Computed values

wurtzite CoO(0001) with 5.7 bridging OH per nm² (a model of cobalt's native oxide), reaction O-H* + Ru(EtCp)2 → O-Ru(EtCp)* + EtCpH (Ru(EtCp)2 = bis(ethylcyclopentadienyl)ruthenium) at a full inhibitor layer of aniline (bound by aniline + OH* → C6H6N* + H2O; 3.6 per nm²), 1.40 nm² cell | rev-vdW-DF2//r²SCAN+rVV10 (remark: not checked against measurements; other bonds change too; this method nearly closes the oxide's gap) | energy of the adsorbed products relative to the separated reactants: 1.16 eV | ΔE, separated reactants → separated products: 1.17 eV
cleavage of hydrogen from surface-bound SiH3I, with SiH2I and H both staying adsorbed, on NbSi2(10-12) terminated by silicon | optB88-vdW//rev-vdW-DF2 (remark: not checked against measurements; a bond is so stretched that an adsorbate may be little more than its pieces) | ΔrE for separately adsorbed species: -1.09 eV
*MoO2Cl2 + *H → *MoO2Cl + *HCl on Mo(110) | RPBE//rev-vdW-DF2 (remark: this method puts whole depositions too far uphill) | ΔrE for separately adsorbed species: 1.79 eV
the reaction MoOI* → MoI* + O* on Si-terminated hexagonal MoSi2(10-11) | rev-vdW-DF2 (remark: this method puts whole depositions too far uphill) | ΔrE for separately adsorbed species: 0.12 eV
non-crystalline Si3N4 with surface concentrations [NH2] = 4.3 nm⁻² and [NH] = 4.3 nm⁻², etch step (*N)2SiF2 + H2O(g) → (*N)SiF2(OH) + *NH (H2O breaking the Si-N back bond; once the site has reacted with 1 HF), at the Si that starts bonded to F at 1.59, F at 1.61, N at 1.73 and N at 1.75 Å, whose 1.73 Å bond breaks, 1.16 nm² cell | RPBE//r²SCAN+rVV10 (remark: not checked against measurements; its edge-sharing tetrahedra may be unusually reactive; one patch of a glass that a learned potential made; one site of one small amorphous model; the surface is metastable, as it has a lower form) | E_rxn (product minus isolated reactants): 1.23 eV
amorphous SiO_x (x = 1.5) in a supercell of composition Si44O66, reaction Si-O + HF → Si-F + H-O of one molecule with one Si-O bond, at one 1.65 Å bond picked for a low product, with the attacked Si bonded to 2 O and 2 Si, and the leaving O to 2 Si at an angle of 153° to the bond | r²SCAN+rVV10 (remark: this method missed its lab check on reaction energies; the glass is a bond-switching model) | reaction energy relative to the gas-phase molecule and the pristine glass (negative = exothermic): -0.70 eV
breakdown of CH3C(C)CHC(C)C already adsorbed on ruthenium (0001) into CH3C(C)CHCC* and adsorbed C | r²SCAN+rVV10//rev-vdW-DF2 (remark: not checked against measurements) | ΔrE for separately adsorbed species: -0.35 eV
bare (110) face of tungsten, reaction C6H18NSi2* + H2O → SiMe3(NHSiMe3) + OH* at a full inhibitor layer of hexamethyldisilazane (bound by SiMe3(NHSiMe3) → Si2C6H18N* + ½ H2; 2.0 per nm²), 1.48 nm² cell | optB88-vdW//r²SCAN+rVV10 (remark: r2SCAN+rVV10 missed its lab check on layers' densities and losses; some of the layer's molecules broke further as it was packed) | energy of the adsorbed products relative to the separated reactants: -1.25 eV | ΔE, separated reactants → separated products: -0.06 eV | ΔEr for non-interacting reactants going to non-interacting products, with the surface annealed: -0.38 eV | E_des of the gaseous product: 1.18 eV